We ran the study of doping limits (r2SCAN, against HSE06's band edges) on YAl7N8 in Cm and found that its n-type Fermi-level limit below EC is -0.07 eV and its p-type pinning energy relative to the VBM is 0.69 eV. When the (101) surface of MgOsB2 in Pnma is calculated with r2SCAN, the specific surface energy is 1.86 J m⁻². When NaNiCoO4 in C2/m is calculated with r2SCAN+U+rVV10, the net spin moment is 0.00 μB/atom. We ran r2SCAN on the Hf5TiC6(001) surface in P4/mmm and found that its non-dissociative NH3 adsorption energy with the r2SCAN functional is -0.83 eV. When MnFe4Si3 in Im-3m is calculated with r2SCAN, the bulk modulus B0 is 268 GPa. When LaWSbO6 in P21/c is calculated with r2SCAN, the cell volume per atom is 15.1 Å³/atom. We ran r2SCAN on Cs2MgZrO4 in I-4 and found that its cell volume per atom is 20.4 Å³/atom. We ran r2SCAN on Hf3SnO2(AsO4)4 in Cm and found that its formation energy from the elements is -2.24 eV per atom. When Ba2La2Cu5Au in P-3m1 (compare: mixture) is calculated with LDA, the LDA equilibrium volume is 24.80 Å³/atom and the formation energy in the local density approximation is -0.218 eV per atom. When TiCrC2 in R-3m is calculated with r2SCAN, the cell volume per atom is 9.4 Å³/atom. We ran r2SCAN on KNbN2 in P212121 and found that its formation energy from the elements is -1.00 eV per atom. When CaPdO2 in P4/mmm is calculated with r2SCAN, the net spin moment is 0.00 μB/atom. When Be2InAsTe2 in Cmc21 is calculated with r2SCAN+rVV10, the cell volume per atom is 24.0 Å³/atom. We ran r2SCAN on EuB2O4 in C2/c and found that its bulk modulus B0 is 104 GPa. When Sc4AsTe3 in Cmmm is calculated with r2SCAN+rVV10, the calculated Eg is 0.00 eV. We ran r2SCAN on CdSi12O24 in Pm and found that its formation energy from the elements is -2.90 eV per atom. When ZrW3Zn in P4/nmm is calculated with r2SCAN, the cell volume per atom is 16.9 Å³/atom. When MgZn2Be3S6 in Pna21 is calculated with r2SCAN, the formation energy from the elements is -1.19 eV per atom. When the InHf4S8(0001) surface in P-3m1 is calculated with r2SCAN, the work function φ is 4.11 eV. When the Al2CS(110) surface in I-42d is calculated with r2SCAN, the specific surface energy is 1.63 J m⁻². When La5Os2Si2Sb2O3Br in P4/nmm is calculated with r2SCAN+rVV10, the net spin moment is 0.00 μB/atom. We ran r2SCAN+rVV10 on Cs2Sb3As3Te in P-1 and found that its calculated Eg (direct) is 1.36 eV. When Nb8Fe9Al7 in R-3m is calculated with r2SCAN, the formation energy from the elements is -0.27 eV per atom. We ran r2SCAN on AlGe7 in P-43m and found that its cell volume per atom is 23.2 Å³/atom.